Computed values

Formula  Symmetry  Method  Result
TaSr2Na3O6  Fddd  r²SCAN  theoretical density 5.08 g/cm^3; signed distance to the hull of all other phases (positive above) 18 meV atom⁻¹; E_coh per atom 5.31 eV per atom
Al2GeC  P63/mmc  r²SCAN  theoretical density 4.39 g/cm^3; signed distance to the hull of all other phases (positive above) 100 meV atom⁻¹; E_coh per atom 4.70 eV per atom; DOS at E_F 0.10 per eV per atom
GaGd  Cmcm  r²SCAN  theoretical density 7.71 g/cm^3; signed distance to the hull of all other phases (positive above) -37 meV atom⁻¹; E_coh per atom 4.14 eV per atom; DOS at E_F 0.65 per eV per atom
Ir16ZnSr7O48  Cm  r²SCAN  theoretical density 7.52 g/cm^3; signed distance to the hull of all other phases (positive above) 43 meV atom⁻¹; E_coh per atom 4.99 eV per atom; DOS at E_F 0.00 per eV per atom
La3Ba2AsSe2S2  I4/mmm  GGA-PBEsol  theoretical density 5.67 g/cm^3; signed distance to the hull of all other phases (positive above) 58 meV atom⁻¹; DOS at E_F 0.35 per eV per atom
vanadium digermanide  I4/mmm  r²SCAN  theoretical density 7.50 g/cm^3; signed distance to the hull of all other phases (positive above) 144 meV atom⁻¹; E_coh per atom 4.22 eV per atom; DOS at E_F 0.40 per eV per atom
TcKO3  Cmmm  r²SCAN  theoretical density 4.87 g/cm^3; signed distance to the hull of all other phases (positive above) 35 meV atom⁻¹; E_coh per atom 4.89 eV per atom; DOS at E_F 0.17 per eV per atom
Ta27ScAs18S18  Cm  r²SCAN  theoretical density 9.68 g/cm^3; signed distance to the hull of all other phases (positive above) 17 meV atom⁻¹; E_coh per atom 6.00 eV per atom; DOS at E_F 0.23 per eV per atom
Bi2SnGa  I-42d  r2SCAN+rVV10  theoretical density 6.85 g/cm^3; signed distance to the hull of all other phases (positive above) 172 meV atom⁻¹; E_coh per atom 2.73 eV per atom; DOS at E_F 0.53 per eV per atom
K2TiO4  C2/c  r²SCAN  theoretical density 3.05 g/cm^3; signed distance to the hull of all other phases (positive above) 19 meV atom⁻¹; E_coh per atom 4.80 eV per atom
Mn2Hf  P63/mmc  r²SCAN  theoretical density 10.08 g/cm^3; E_coh per atom 4.46 eV per atom; DOS at E_F 0.491 per eV per atom
NiH4As2O8  P2/c  r2SCAN+U  theoretical density 3.67 g/cm^3; signed distance to the hull of all other phases (positive above) 32 meV atom⁻¹